Computed values

Crystal	System	Method	Remark	Result
amorphous SiO2 surface model (OH coverage = 4.1 nm⁻²)	band of the wag of CH2 bonded to C and Si (one mode per cell) at the reacting site after the step O-H* + O-Si(nPr)Cl2* → (O)2Si(nPr)Cl* + HCl (earlier: Si(nPr)Cl3 binds at O-H and loses Cl as HCl), 1.5 nm² cell	r2SCAN+rVV10	not checked against measurements; one small patch, and a learned potential made the glass; the product may have lower forms	infrared intensity (per cell, field normal to the surface) 9.6 km/mol
amorphous InGaZnO4 with 6.9 OH per nm²	band of the bend of OH bonded to Ga and In (one mode per cell) at the reacting site after the step O-H* + O-SiMe2(NMe2)* → (O)2SiMe2* + HNMe2 (earlier: SiMe2(NMe2)2 binds at O-H and loses NMe2 as HNMe2), 1.2 nm² cell	r2SCAN+rVV10	not checked against measurements; one small patch, and a learned potential made the glass; the product may have lower forms	infrared intensity (per cell, field normal to the surface) 2.2 km/mol
Ge(100)-(2×1), with one H on each dimer atom	band of the antisymmetric C-H stretch of CH3 bonded to C (2 modes per cell) at the reacting site after the step Ge-H* + Hf(NEtMe)4 → Ge-NEtMe* + HfH(NEtMe)3, 1.3 nm² cell	DFT (PBEsol)	not checked against measurements; the product may have lower forms; rough, from few k-points	infrared intensity (per cell, summed over both in-plane directions) 47 km/mol
adsorbate-free Si(001)-(2x1)	band of the wag of GeH2 bonded to C and Si (mixed with the rock of CH3 bonded to Ge; one mode per cell) at the reacting site after the step GeH3CH3(g) → GeH2CH3* + H* (at the two atoms of one dimer (bare Si and bare Si)), 2.4 nm² cell	rev-vdW-DF2	not checked against measurements; the product may have lower forms	infrared intensity (per cell, field normal to the surface) 21 km/mol